LC-ωPBE-D3(BJ)/SMD//B3LYP-D4 predicts that Si–N bond cleavage in SiF3-N(SiH3)2 (a silicon nitride cluster model) by HF2⁻ with NH4⁺ in aqueous solution (3 extra explicit H2O, [preassociated etchant] = 1 M, associative mechanism) (remark: this method missed its lab check) has a Gibbs energy of the fourth transition state relative to the separated reactants (Si-N breaks, 25 °C) of -40.2 kJ/mol and a Gibbs energy of the product complex relative to the separated reactants (25 °C) of -63.3 kJ/mol. r2SCAN+rVV10 on rescaled rev-vdW-DF2 geometries gives inward diffusion of H at the Ir(111) surface (the most weakly bound atom of an adsorbed layer of 15.5 H atoms/nm² (9 per cell), with the others left on the surface, from its most stable site on the surface to that up to 2.15 Å deep) (remark: not checked against measurements; a lower route may have been missed) an overall barrier (without zero-point energy) of 1.11 eV. r2SCAN predicts that an O atom (bonded to 1 In and 3 Zn; 3.58 Å from the defect) at an O vacancy holding one H (charge +1; as H on metal; the missing O was bonded to 1 Ga and 3 Zn; nearest metals Ga at 1.8 Å, Zn at 1.9 Å, Zn at 2.9 Å, Zn at 3.1 Å and Ga at 3.3 Å) in melt-quenched amorphous InGaZnO4 (quench rate 3 K/ps) (remark: such values missed their lab check; a learned potential made the glass; includes a lasting rearrangement of the glass) has a quadrupole coupling C_Q of ¹⁷O of 2.81 MHz and a field-gradient asymmetry η of 0.70. binary-encounter-Bethe (BEB) theory on Hartree-Fock orbitals with an ωB97M-V threshold gives gaseous RuOCl3 (name: trichlorooxoruthenium) (remark: not checked against measurements; Hartree-Fock's electronic state may differ from DFT's) a total electron-impact ionization cross section at 100 eV of 13.4 Å², a total electron-impact ionization cross section at 200 eV of 10.9 Å², a total electron-impact ionization cross section at 500 eV of 6.55 Å² and a total electron-impact ionization cross section at 1000 eV of 4.00 Å². r2SCAN + defect scattering theory predicts that a substitutional palladium impurity (Pd_Ag) in Ag (metallic silver) (space group Fm-3m, no. 225) has a residual resistivity in the dilute limit of 0.401 μΩ cm per at.%. r2SCAN-D4//ωB97X-D3(BJ) gives gaseous AlMe2(AsH3) (name: (arsine)dimethylaluminium) (remark: not checked against measurements) a vertical ionization energy of 6.23 eV, an adiabatic ionization energy of 5.43 eV, a vertical electron affinity of 0.26 eV, an adiabatic electron affinity of 0.66 eV and an anion vertical detachment energy of 0.91 eV. LDA gives wurtzite GaN doped with 8.33% La on the cation sites ((0001) film, +1% biaxial strain, one Ga44La4N48 SQS, single-domain) (remark: not checked against measurements) a piezoelectric constant e33 of 1.11 C/m², a piezoelectric constant e31 of -0.43 C/m², a piezoelectric constant e15 of -0.33 C/m² and a piezoelectric constant e31,f of a clamped film of -0.78 C/m². PBEsol gives the polar Pca2₁ phase of Hf0.5Zr0.5O2 with 6.25 cat.% Eu and compensating vacancies on 1.56% of O sites (cell and ions relaxed to zero stress, single Hf15Zr15Eu2O63 SQS cell, single-domain state, 1 along the long axis, 3 along P measured from the fluorite phase) (remark: not checked against measurements) an elastic constant C11 of 356 GPa, an elastic constant C22 of 365 GPa, an elastic constant C33 of 359 GPa, an elastic constant C23 of 123 GPa, an elastic constant C13 of 114 GPa and an elastic constant C12 of 144 GPa. transition-state theory on HSE06-D3(BJ)//r2SCAN+rVV10 predicts that the etch step (*O)3Si(OH) + SF4(g) → (*O)3SiF + SF3(OH)(g) (SF4 replacing OH) on amorphous SiO2 with 4.1 OH per nm² (at a site where one Si atom starts bonded to O at 1.59, O at 1.61, O at 1.64, O at 1.65 Å, 1.45 nm² cell) (remark: r2SCAN+rVV10 missed its lab check on barriers; one patch of a glass that a learned potential made; one site of one small amorphous model; the surface is metastable, as it has a lower form) has a log10 of the rate of crossing the barrier in s⁻¹ (from the gas at 1 Torr, per free site, 25 °C) of -15.0, a log10 of the rate of crossing the barrier in s⁻¹ (from the gas at 1 Torr, per free site, 250 °C) of -8.3, a log10 of the rate of crossing the barrier in s⁻¹ (from the gas at 1 Torr, per free site, 600 °C) of -4.5, a log10 of the rate constant of crossing the barrier in s⁻¹ (from the adsorbed state, 25 °C) of -10.3, a log10 of the rate constant of crossing the barrier in s⁻¹ (from the adsorbed state, 250 °C) of -0.7 and a log10 of the rate constant of crossing the barrier in s⁻¹ (from the adsorbed state, 600 °C) of 4.4. r2SCAN+rVV10 gives tBuCOOH adsorbed on bare β-Mo2N(001) (coverage 0.69 per nm², intact) (remark: this method missed its lab check; the surface is metastable, as it has a lower form) an adsorption energy (negative if bound) of -2.11 eV. HSE06 on r2SCAN+rVV10 geometries gives Pca2_1 ZrO2:Ca with 3.12% Ca on the cation sublattice and 1.56% compensating plus 1.56% uncompensated V_O on the O sublattice (unstressed, disorder represented by a single Zr31CaO62 quasirandom cell) (remark: not checked against measurements) a computed band gap (counting any defect levels) of 2.3 eV. rev-vdW-DF2 predicts that MoOCl4 adsorbed on bare Rh(111) (coverage 1.01 per nm², reacted: split into MoOCl2 (on Rh) and 2 × Cl (on Rh), 2 Mo-Cl bonds opened) (remark: the same calculation in r2SCAN+rVV10 missed its lab check; other products may be lower) has a reactive adsorption energy from the gas (negative if exothermic) of -4.27 eV.